Task: estimate the HSE06-D3(BJ)//r²SCAN+rVV10 result for the reaction Si3H8(g) → Si2H5* + SiH3* (dissociative adsorption; the two halves go to facing atoms of two dimer rows) at whichever two nearby dimer atoms give the lowest path (bare Si and bare Si) on clean Si(001)-2x1 (2.36 nm² simulation cell) (remark: not checked against measurements).
Answer: ΔE_ads before reaction (negative if bound) -1.05 eV and energy of the product at the best site found, relative to the separated reactants -3.04 eV

Q: What does RPBE//r²SCAN+rVV10 give for the ligand transfer F* + TiCl4 → Cl* + TiFCl3, which hands Cl to a top Al atom (originally bonded to 4 F and 2 O) on AlOF in amorphous form (in-plane supercell area: 1.39 nm2) (remark: not checked against measurements; one site of one small amorphous model; the starting site has a lower form)?
A: The adsorption energy of the reactant in the initial state, negative when bound is -0.09 eV, the reaction energy to the adsorbed products, referenced to the separated reactants, excluding desorption is 1.07 eV and the energy change of reaction at infinite separation of reactants and products, using the lowest-energy form of the surface found is 0.18 eV.

Task: estimate the rev-vdW-DF2//r²SCAN+rVV10 result for the etch step (*NH)2(*O)SiF + HF(g) → (*NH)(*O)SiF2 + *NH2 (HF breaking the Si-N back bond) on a-Si2N2O (1.7 NH2 nm⁻², 3.4 OH nm⁻², 3.4 NH nm⁻²) (initial-state bond distances at the Si site: 1.59 Å to F, 1.64 Å to O, 1.69 and 1.71 Å to N, with the 1.71 Å bond breaking, surface cell of 1.18 nm²) (remark: not checked against measurements; one patch of a glass that a learned potential made; one site of one small amorphous model; the surface is metastable, as it has a lower form).
Answer: energy of adsorption before reaction (negative = favourable) -0.63 eV

Q: What does r²SCAN+rVV10 give for the reaction N2H4(g) → NH2* + NH2* (dissociative adsorption; NH2 goes to the Ga rest atom and NH2 to the Ga adatom) at an adatom and the nearest rest atom (bare Ga and bare Ga) on clean GaN(0001)-2×2 with Ga adatoms (1.05 nm² cell) (remark: not checked against measurements)?
A: The ΔE_ads before reaction (negative if bound) is -1.91 eV and the E(product) − E(separated reactants) is -3.93 eV.